* Sn monomer at an A step (square microfacet) on Cu(111): RPBE (remark: the same calculation in r2SCAN+rVV10 missed its lab check on metal adatoms) E$_{ad}$ at the lower side of the step edge (isolated-atom reference, negative = stable) -3.565 eV
* a single In adatom at a B step (with a triangular microfacet) of Al(111): r2SCAN+rVV10 (remark: this method missed its lab check on metal adatoms) E$_{ad}$ at the lower side of the step edge (isolated-atom reference, negative = stable) -2.838 eV
* stepped Pt(100) surface with a single Ag adatom at a close-packed step: RPBE (remark: the same calculation in r2SCAN+rVV10 missed its lab check on metal adatoms) E$_{ad}$ at the lower side of the step edge (isolated-atom reference, negative = stable) -2.491 eV